Compound  Space group  System  Method  Result
SnSi4C5  R3m  P substituting for C (site 4 of 5), 1 in every 20 substituted  DFT (PBEsol)  unit-cell parameter a 3.206 Å; cell parameter along the c axis 39.52 Å; average distance from the impurity site to the 4 nearest atoms 2.192 Å; per-atom volume change ΔV/V_0 2.852 %
CsRbSBr3I3  R3m  -  PET-MAD-S 1.6 (machine-learned potential)  formation energy -0.96 eV atom⁻¹
In3AgNi  P3m1  (11-20) slab, 7.0 Å thick film  DFT (PBE)  mean nearest-neighbour (NN) spacing 2.715 Å; extent of the slab's atomic coordinates along the surface normal 5.348 Å; minimum interatomic distance 2.617 Å
HfNbCN  R3m  (11-20) surface, 4.8 Å film  DFT (PBE)  mean density of states in a window of roughly ±0.2 eV centred on E_F 0.420 states/eV per atom